DFT results

- a-InGaZnO$_{4}$ cooled at a rate of 3 × 10¹² K/s, O atom (bonded to 2 In and 1 Ga; 3.03 Å from the defect) at interstitial H (charge +1; as a hydroxyl; nearest metals In at 2.5 Å, In at 2.7 Å, In at 2.7 Å, Zn at 2.7 Å and Ga at 2.7 Å): HSE06 on r²SCAN geometries (remark: such values missed their lab check; a learned potential made the glass) ¹⁷O NMR quadrupolar coupling parameter C_Q 5.95 MHz